Computed values

Task: estimate the HSEsol result for PbSn2Te3 (space group P-3m1).
Answer: computed E_gap 0.4 eV

Q: What does HSE06 give for Fe4MnRuPt4Ni2 (space group P4mm)?
A: The computed E_gap is 0.0 eV.